{"compound": "Ag4Cl3Br", "space_group": "I-42m", "method": "GGA-PBEsol", "hole effective mass m_h* harmonically averaged over directions [m₀]": 0.657, "isotropic shear modulus μ (Hill approximation) [GPa]": 2.76, "modulus of elasticity (Hill average) [GPa]": 8.10, "single-crystal elastic constant C11 [GPa]": 40.11, "single-crystal elastic constant C12 [GPa]": 37.51}
{"compound": "CdHg3SeTe3", "space_group": "R3m, No. 160", "method": "HISS", "hole effective mass m_h* harmonically averaged over directions [m₀]": 0.102}
{"compound": "TiSn3C4", "space_group": "P3m1, No. 156", "method": "GGA-PBEsol", "hole effective mass m_h* harmonically averaged over directions [m₀]": 0.444, "isotropic shear modulus μ (Hill approximation) [GPa]": 71.73, "modulus of elasticity (Hill average) [GPa]": 184.5, "single-crystal elastic constant C11 [GPa]": 264.2, "single-crystal elastic constant C12 [GPa]": 102.3}
{"compound": "Rh2Cl2I3Br", "space_group": "P1", "method": "rVV10", "remark": "doubtful", "hole effective mass m_h* harmonically averaged over directions [m₀]": 2.796}